Computed values

CsF6Os [R-3m] by SevenNet-l3i5 (machine-learned potential) => volume 19.2 Å³ per atom
HNaTeZn [R-3m] by r²SCAN+D4 => hole mass (harmonic mean over directions) 0.864 m_e
Al5As3Sb2 [R3m] by HISS => calculated smallest direct gap 1.770 eV, hole mass (harmonic mean over directions) 0.256 m_e
3R-AlCuO2 by PBE0 => calculated smallest direct gap 4.839 eV
Ge3Pd3TaTi2 [Amm2] by BEEF-vdW => volume 16.1 Å³ per atom
At3CaK [P63/mmc] by DFT-r2SCAN => lowest optical phonon at the zone centre (negative if imaginary) -35.73 cm⁻¹, mean electronic relative permittivity 3.499, long-wavelength refractive index (mean over directions) 1.871, birefringence (extraordinary less ordinary index) -0.001
CsPSr [P4/nmm] by DFT-r2SCAN => volume 39.2 Å³ per atom
AgSnSb [F-43m] by PET-OMat-S (machine-learned potential) => elastic constant C11 88.75 GPa, elastic constant C12 58.98 GPa, elastic constant C44 -13.75 GPa
F6FeNb [Fm-3m], -1% (001) biaxial strain by PET-OMat-S (machine-learned potential) => lowest optical phonon at the zone centre (negative if imaginary) -42.50 cm⁻¹
Lu [P63/mmc] by SG4 => lowest optical phonon at the zone centre (negative if imaginary) 71.23 cm⁻¹
Hf2N2S [P-3m1] by RPA@r²SCAN => formation energy -1.88 eV per atom
SiGe2P3 [P-1] by r²SCAN+D3(BJ) => calculated band gap 0.16 eV
B6C [R-3m] by DFT (LDA) (remark: doubtful: it includes the strain energy of another functional's geometry) => formation energy 0.00 eV per atom
Sr2TaNbO7 [Cm], -1.5% biaxial strain in the (001) plane by B1WC => calculated band gap 5.69 eV
HgSTe4Zn4 [R3m], +1% [1-100] uniaxial strain by DFT-PBEsol => lowest optical phonon at the zone centre (negative if imaginary) 19.53 cm⁻¹
AsLaRu2Si [I4mm], -0.5% (001) biaxial strain by HISS => density of states within about 0.2 eV of the Fermi level 0.314 states/eV per atom, energy relative to the unstrained cell 0.997 meV/atom, mean in-plane stress, positive in tension -1.770 GPa
F6GeLi2 [P-31m], in the unit cell of Li2PbF6 by DFT-r2SCAN => mean distance to the nearest neighbour 1.907 Å, mean distance from the Ge site to its 6 nearest neighbours 1.835 Å
Cd2P4SiSn [I-4] by DFT-PBEsol => elastic constant C13 59.14 GPa, elastic constant C33 97.35 GPa, elastic constant C44 46.30 GPa, Poisson's ratio (Hill average) 0.297, longitudinal speed of sound in a polycrystal 5.147 km/s, transverse speed of sound in a polycrystal 2.765 km/s
Cu2Hf [P6/mmm], +1.5% (0001) biaxial strain by r²SCAN+SOC => density of states within about 0.2 eV of the Fermi level 0.469 states/eV per atom, mean Fermi velocity 4.567 10⁵ m/s, mean in-plane stress, positive in tension 3.796 GPa
Heusler FeCo2Ge [Fm-3m], +1.6% uniaxial strain along [111] by PBEsol+DMFT => largest lasting moment of a d shell in the paramagnet 2.581 μB, largest instantaneous moment of a d shell 2.767 μB
AlGaIn3P5 [R3m], in the unit cell of In3GaAlAs5 by PET-MAD-S 1.6 (machine-learned potential) => lowest optical phonon at the zone centre (negative if imaginary) 44.84 cm⁻¹
AsAu2Ga2P2Sb [P2] by DFT (LDA) => volume 22.0 Å³ per atom
C4K3N4Na [Fmm2] by MS2 (remark: doubtful: it includes the strain energy of another functional's geometry) => formation energy -0.28 eV per atom
BaCd4La [F-43m] by DFT-HSE06 => volume 28.4 Å³ per atom